{"formula": "YZr3N", "sg": "Pmn21", "xc": "r2SCAN meta-GGA", "shear modulus G [GPa]": 45, "tensile modulus [GPa]": 117}
{"formula": "Mn6Co5Ge (0001) surface", "sg": "P3m1", "xc": "PET-MAD, on structures that it relaxed and DFT didn't", "remark": "on the Co side of (0001), next to Co and Mn", "ΔE‡(CO* dissociation, MLIP//MLIP) [eV]": 1.02, "transition-state energy for CO dissociation (MLIP energies and geometries) [eV]": -1.45, "MLIP energy of adjacent coadsorbed CO fragments (MLIP-relaxed structures) [eV]": -2.42}